DFT results

[r2SCAN] Zr5Ge3O in P-31m, Pb substituting for Zr (8-fold site), 1 in 30: substitution energy E_sub = 3.81 eV
[PET-OMat-S (machine-learned potential)] Si4CGe3 in P3m1, B substituting for C, 1 in 4: substitution energy E_sub = -1.06 eV
[vdW-DF2] ZnAl2Te4 in P-42m, Ni substituting for Al, 1 in 8: substitution energy E_sub = 2.41 eV
[PBEsol] AsP, Sb substituting for As in a sheet, 1 in 16: substitution energy E_sub = 0.23 eV
[optPBE-vdW] Hf4C2SbTe in P-6m2, B substituting for C, 1 in 8: substitution energy E_sub = 0.44 eV
[r2SCAN+D3(BJ)] trigonal ordered Hf0.75Ti0.25SSe in P-3m1, Cl_S (site 2 of 2), 1 out of 12: substitution energy E_sub = 0.02 eV
[r2SCAN+D3(BJ)] orthorhombic BaCl2O6 in Fdd2, S_O (site 2 of 3), 1 out of 24 (remark: doubtful: the cell isn't fully relaxed): substitution energy E_sub = 2.34 eV
[MACE-MPA-0 (machine-learned potential)] orthorhombic CoGa2 in Fddd, Ni_Co, 1 out of 12: substitution energy E_sub = -0.20 eV
[HSE06] Ir2Co3 in I4/mmm, Fe substituting for Ir, 1 in 10 (remark: doubtful: it includes the strain energy of another functional's geometry): substitution energy E_sub = -1.03 eV
[HSE06] Rb2TeCl2Br4 in I4/m, Sb substituting for Te, 1 in 4: substitution energy E_sub = -0.69 eV
[PBEsol] Bi2S3O12 in C2/c, Zn substituting for Bi, 1 in 4: substitution energy E_sub = 2.35 eV
[AM05] TaIr2Cu in P4/mmm, Hf substituting for Ta, 1 in 8 (remark: doubtful: it includes the strain energy of another functional's geometry): substitution energy E_sub = -1.15 eV
[r2SCAN] Cs3CdBr5 in I4/mcm, Zn substituting for Cd, 1 in 4: substitution energy E_sub = -0.24 eV
[MACE-MPA-0 (machine-learned potential)] rhombohedral Al7Nb6 in R-3m, Co_Al (6-fold site), 1 out of 28: substitution energy E_sub = -0.31 eV
[PET-OMat-S (machine-learned potential)] tetragonal Ba2Nb5O9 in P4/mmm, Cd_Nb (5-fold site), 1 out of 10: substitution energy E_sub = 2.66 eV
[GAM] monoclinic O5SnW in C2, In_Sn, 1 out of 4 (remark: doubtful: it includes the strain energy of another functional's geometry): substitution energy E_sub = 1.91 eV